DFT results

Q: What does PBEsol give for a neutral Te vacancy in a sheet of HfTe2 (36-atom cell)?
A: The workfunction is 4.65 eV.

Task: estimate the r²SCAN result for NiCu5 (010) [C2/m, no. 12] (t_film = 5.4 Å).
Answer: workfunction 4.69 eV

Task: estimate the LDA result for MgPb (110) [P4/mmm, no. 123] (t_film = 15.7 Å).
Answer: workfunction 4.06 eV

Task: estimate the LDA result for ordered Sn0.5Ge0.5 (010) [Imm2, no. 44] (film thickness: 14.4 Å, termination: H).
Answer: workfunction 4.09 eV